formula, case, method, remark, result
"freestanding ZrO2 membrane with (100) faces and 6 cation layers, derived from the centrosymmetric Pbcn polymorph", "hkl in the 5.0 × 5.6 × 5.2 Å cell setting, 1 H2O/29 Å² adsorbed on each face", r2SCAN+rVV10, this method missed its lab check; the Pbcn crystal isn't quite a minimum, "surface energy (mean of both faces, relative to the crystal and free H2O at 0 K) 0.96 J/m2; energy change from the bare film (per H2O taken up, negative if favorable) -2.381 eV"
unsupported 6-cation-layer (101) slab cleaved from ferroelectric o-HfO2 (Pca21), "polar c axis, F⁻ adsorption on the positive face and F-for-O substitution on the negative face, 1 of each per 36 Å² surface cell", r2SCAN on r2SCAN+rVV10 geometries, not checked against measurements, "surface energy (mean of both faces, relative to the crystal and free HF and H2O at 0 K) 1.12 J/m2; energy relative to the bulk monoclinic (P21/c) phase and free HF and H2O at 0 K 486.4 meV per cation; energy of the crystal that it was cut from relative to the bulk monoclinic (P21/c) phase 61.7 meV per cation; energy change from the bare film (per pair of charges put on the faces, taking up HF and giving off H2O, negative if favorable) -4.369 eV; vacuum level at the polarization's positive face minus that at its negative face -0.41 eV"
a free-standing (010) film of 6 cation layers cut from polar orthorhombic (Pca21) Hf0.5Zr0.5O2, "polar axis c, Hf and Zr in alternate planes, with 1 × (O replaced by 2 F) on each face per 27 Å² cell", LDA on r2SCAN+rVV10 geometries, not checked against measurements, "surface energy (mean of both faces, relative to the crystal and free HF and H2O at 0 K) 0.45 J/m2; energy relative to the bulk monoclinic (P21/c) phase and free HF and H2O at 0 K 167.0 meV per cation; energy of the crystal that it was cut from relative to the bulk monoclinic (P21/c) phase 43.3 meV per cation; energy change from the bare film (per O replaced by 2 F, taking up HF and giving off H2O, negative if favorable) -2.614 eV; magnitude of the difference between its faces' vacuum levels 0.01 eV"